Hg3ZnSTe3 (space group R3m) (+3.6% [11-20]/[0001] shear strain) was studied in DFT-r2SCAN, where its computed band gap equals 0.34 eV.

Within DFT-r2SCAN, Cd3In (space group Pm-3m) ((001)-plane biaxial strain: +0.8%) (remark: without LO-TO splitting) is found to have a highest zone-center phonon of 117 cm-1.

Mg3Sc2O6 (space group R3m) was studied in optPBE-vdW (remark: doubtful: it includes the strain energy of another functional's geometry), where its formation energy equals -3.25 eV/atom.

MnCu14Sn (space group P4/mmm) was studied in DFT-HSE06, where its computed band gap equals 0.00 eV.